bilayer of GaSe-type GaInS2 (S-In-Ga-S from the bottom) on HfSe2 in AbC BaaB stacking, registry given bottom first, anions in caps, strained to a shared lattice constant a / optB86b-vdW (remark: not checked against measurements) / calculated band gap 0.5 eV
Sn_Ga + F near the interface of amorphous HfO2 on amorphous InGaZnO4, 1.1 Å into the a-InGaZnO4 from interface 1 / HSE06 hybrid DFT (remark: one site in one model; a lower state of another sort isn't counted; includes a wider rearrangement of the stack; not checked against measurements) / binding energy (positive if bound) relative to a free F atom (charge +1 before and after) 2.50 eV / binding energy (positive if bound) relative to a free F atom (Fermi level at the CBM of amorphous InGaZnO4) 3.64 eV
amorphous In-Ga-Zn oxide (In:Ga:Zn = 5:1:3), In atom (bonded to 5 O at 2.01 to 2.50 Å), defect-free, quenched sample 5 / HSE06 on r²SCAN geometries (remark: such values missed their lab check, which had only other elements; a learned potential made the glass) / quadrupole coupling C_Q of ¹¹⁵In 339 MHz
rhombohedral Sb2Te3 (R-3m), substitutional Br on the Te site, Wyckoff 3a site with 6 Sb neighbours, mean distance 3.17 Å, chemical potentials set to the elemental phases / HSE06 hybrid DFT (remark: an unsure finite-size correction; not checked against measurements) / formation energy with Fermi level in mid gap -0.37 eV / most stable charge with Fermi level in mid gap 1 e / formation energy with Fermi level at valence band top (charge +1) -0.61 eV
layered hexagonal (held flat) ZnO with Li on 16.7% of the cation sites and Y on 16.7% of the cation sites, stress-free, one quasi-random Zn32Li8Y8O48 cell / r²SCAN+rVV10 (remark: not checked against measurements) / lattice constant a 3.487 Å / lattice constant c 4.514 Å
α-cristobalite SiO2(101) slab bearing 4.9 single silanols (≡Si-OH) per square nanometer of surface, those unreacted O-H bonds that were held in place (4 per cell) around the step O-HfCl3* + H2O → O-HfCl2(OH)* + HCl (earlier: HfCl4 binds at O-H and loses Cl as HCl), cell area 1.6 nm² / finite-field PBEsol (remark: not checked against measurements; each bond is taken as a local mode) / summed infrared intensity of their stretches (before the step, field normal to the surface) 161 km/mol
the aqueous cleavage of the Si-O bond of Si(C2H5)(CH3)2-OSiH3 (a cluster model of a silylated oxide or low-k film) by HF2⁻, 3 further explicit waters, etchant at 1 mol/L, associative path / PBE0-D3(BJ)/SMD//B3LYP-D4 (remark: this method missed its lab check; the change with temperature is unreliable) / log10 of the Eyring rate per bond in s⁻¹ (80 °C, 1 mol/L of etchant) -3.0
reaction [CH3][N]1[SiH]2[N]([CH3])[C]12[CH3]* → [CH3][N]1[Si]2[N]([CH3])[C]12[CH3]* + H* on Ni(111) / harmonic transition-state theory on rev-vdW-DF2 (remark: this method missed its lab check on barriers; it probably has a faster way to split) / log10 of the backward rate constant in s⁻¹ (300 °C, per site at unit coverages) 10.1 / log10 of the reaction probability per collision from the gas (300 °C) 0.0
N diffusion along the Σ7 (321)[-111] symmetric tilt grain boundary in bcc Ta / RPBE (remark: the same calculation in r2SCAN missed its lab check) / energy of the substitutional N above the most stable state of N there 1.34 eV / energy of the interstitial N above the most stable state of N there 0.00 eV
elementary step SiCl4* → SiCl3* + Cl* on TaSi2(10-12) (Si termination) with N(CH3)2 pre-adsorbed at 3.9 per nm², surface cell area 1.53 nm² / RPBE//rev-vdW-DF2 (remark: the barrier may be too low, as DFT didn't follow the whole path; the reactant is unbound in this method, so this means little) / activation barrier from the adsorbed reactant 1.85 eV
Si–O bond breaking by HF2⁻ in aqueous solution for Si(CH2NH2)(OH)2–OSiH3, a cluster model of a low-k dielectric film or silane monolayer, plus 3 explicit H2O, etchant conc. 1 M, proceeding associatively / r²SCAN-D4/SMD//B3LYP-D4 (remark: this method missed its lab check) / Gibbs energy of the reactant complex relative to the separated reactants (25 °C) -34.6 kJ/mol / Gibbs energy of the first transition state relative to the separated reactants (Si-F forms, 25 °C) -11.0 kJ/mol / Gibbs energy of the intermediate relative to the separated reactants (adduct, 25 °C) -29.2 kJ/mol / Gibbs energy of the second transition state relative to the separated reactants (Si-O breaks, 25 °C) 10.9 kJ/mol / Gibbs energy of the product complex relative to the separated reactants (25 °C) -22.4 kJ/mol
MgO, substitutional Nb on the Mg site, total magnetization (μB): 2 for q = +1, 3 for q = 0 / r2SCAN meta-GGA (remark: the carrier changes its orbital on the way; from an extrapolated curve; such barriers missed their lab check, and real ones can be far lower) / classical capture barrier from the configuration-coordinate curves (hole capture at charge 0) 1.46 eV